Computed values

According to DFT-HSE06, the Si_O defect in baddeleyite-type hafnium dioxide (on the 4e site with 3 Hf + 1 O neighbours at a mean 2.19 Å) (remark: a charge may not be stable; a further charge may be stable) has a lowest stable charge state of -4 e.

At the rev-vdW-DF2 level, the formation of Al(CH₃CH(CH₂)CH₃)3Cl* and Cu* from Al(CH₃CH(CH₂)CH₃)3* and CuCl* on the Al-terminated (001) facet of θ-phase CuAl₂ (remark: this method missed its lab check; only an estimate, as no saddle converged; further bonds break past the saddle) shows an activation energy relative to the separately adsorbed reactants of 0.94 eV.

According to DFT-r2SCAN, an In atom (bonded to 5 O; 3.18 Å from the defect) at an O vacancy holding one H (charge +1; as H on metal; the missing O was bonded to 1 In and 3 Zn; nearest metals Zn at 2.0 Å, Zn at 2.1 Å, Zn at 2.4 Å, In at 2.5 Å and In at 3.0 Å) in amorphous 3:1:1 indium-gallium-zinc oxide (remark: such values missed their lab check, which had only other elements; a learned potential made the glass) has a ¹¹⁵In C_Q of 258 MHz and a quadrupole asymmetry parameter η of 0.79.

According to r2SCAN+rVV10, one NH3 molecule in hydrogenated amorphous silicon nitride (SiN:H) with 20% H (modelled as Si44N62H26) (at one cell's bottleneck, in a ring of 6 Si and 6 N atoms, centred 2.03 Å from the nearest atom of the undisturbed glass, closest contact H to N 1.49 Å) (remark: not checked against measurements; the glass is a bond-switching model; for the intact gas, which may also react with the glass; a lower path may be missing) has an overall permeation barrier along the optimal minimum-energy path (MEP) through the glass, referenced to the isolated gas species of 1.76 eV, an activation energy for diffusion, from the most stable site to the top of the easiest path through the glass of 2.58 eV and a ZPE correction to the permeation barrier of 0.14 eV.

At the rev-vdW-DF2 level, the band of the torsion of OH bonded to Si (one mode per cell) at the reacting site before the step O-H* + SiH3(NiPr2) → O-SiH3* + HNiPr2 on a-SiO₂ with 4.1 surface OH sites per nm² (1.5 nm² cell) (remark: such values missed their lab check in r2SCAN+rVV10; one small patch, and a learned potential made the glass; less sure, as it couples to atoms that were held) shows a vibrational frequency in the harmonic approximation of 546 cm⁻¹.

At the transition-state theory on r2SCAN+rVV10 level, the reaction MoCp2H2 → MoH(C5H5)2* + H* (MoCp2H2 = bis(cyclopentadienyl)dihydridomolybdenum) at a full inhibitor layer of bis(dimethylamino)dimethylsilane (bound by SiMe2(NMe2)2 → SiC6H17N2* + ½ H2; 2.0 per nm²) on clean (110) facet of Mo (1.54 nm² cell, gas at 10 Pa) (remark: not checked against measurements; from a constrained structure, not a true saddle; the inhibitors move aside, over an unknown barrier; the top may be a constrained point on the way into the layer; with estimated vibrations) shows a log10 of the first-order pre-exponential factor for reaction of the adsorbed species in s⁻¹ at 250 °C of 12.1 and a log10 of the first-order rate constant for reaction of the adsorbed species, in s⁻¹, at 250 °C of -2.2.

According to r2SCAN+rVV10, MoCl5 adsorbed on a full inhibitor layer of (dimethylamino)trimethylsilane (bound by SiMe3(NMe2) → SiC5H14N* + ½ H2; 1.8 per nm²) on clean (111) facet of Pt (1.67 nm² cell) (remark: the inhibitors move aside, over an unknown barrier) has a minimum Cl(molecule)–Pt(surface) distance of 2.40 Å, a minimum Mo(molecule)–Pt(surface) distance of 2.51 Å, a height of the precursor's Mo relative to the undisturbed layer's topmost non-H atom of -2.5 Å and a net molecular charge in the adsorbed state (Bader partitioning) of -0.74 e.

At the HSE06 (partly with r2SCAN force constants) + T-matrix and Boltzmann transport level, a vanadium substitutional on Si in 4H-carborundum (4H polytype, quasi-cubic (k) Si site, charge -1, 2 unpaired electrons, no free-carrier scattering, 1e20 defects/cm³, averaged over directions) (remark: the same calculation in r2SCAN missed its lab check on dopants that give free carriers; leaves out scattering by the defect's spin or reorientation; from a small supercell, whose images affect the defect strongly) shows a lattice thermal conductivity κ_L at 300 K in the mass-only approximation for defect scattering of 332 W/(m·K).

According to harmonic transition-state theory on RPBE//rev-vdW-DF2, the reaction AlI2* → AlI* + I* on Al/Ir-terminated IrAl(110) (remark: DFT didn't follow the whole path) has a log10 of the forward rate constant in s⁻¹ at 200 °C of 10.3, a log10 of the forward rate constant in s⁻¹ at 300 °C of 10.6, a log10 of the forward rate constant in s⁻¹ at 400 °C of 10.9 and a log10 of the backward rate constant in site⁻¹ s⁻¹ at 300 °C and unit coverages of 6.5.

According to LC-ωPBE-D3(BJ)/SMD//B3LYP-D4 with no outer waters and a literature proton hydration energy, the aqueous half-reaction [MnCl4(H2O)2]⁻ + e⁻ ⇌ [MnCl4]²⁻ + 2 H2O (remark: the same calculation in ωB97M-V/SMD missed its lab check; the method's mean absolute error on like measurements is 0.44 V) has a standard electrode potential vs SHE of 1.49 V.

According to LDA on r2SCAN+rVV10 geometries, an isolated slab with 6 metal-atom layers built from bulk antipolar Pbca ZrO₂ in the (100) orientation (indexed on a 10.1 × 5.3 × 5.1 Å cell, at -3% biaxial strain, bare) (remark: not checked against measurements) has a surface energy per unit area (mean of both faces, relative to the equally strained crystal) of 2.20 J m⁻², an E − E_bulk(monoclinic P21/c, unstrained) of 631.0 meV per cation, an excess energy of the equally strained parent bulk over the zero-strain bulk monoclinic polymorph (P21/c) of 54.6 meV per cation and an absolute vacuum-level difference between the two surfaces of 0.00 eV.

According to harmonic transition-state theory on optB88-vdW//rev-vdW-DF2, Ta(NH₂)F₂* → Ta(NH)F₂* + H* on the N-terminated ε-TaN(101̄1) surface (remark: the same calculation in rev-vdW-DF2 missed its lab check on barriers) has a log10 of the forward rate constant in s⁻¹ at 200 °C of 2.4, a log10 of the forward rate constant in s⁻¹ at 300 °C of 4.2, a log10 of the forward rate constant in s⁻¹ at 400 °C of 5.5 and a log10 of the backward rate constant in site⁻¹ s⁻¹ at 300 °C and unit coverages of -6.8.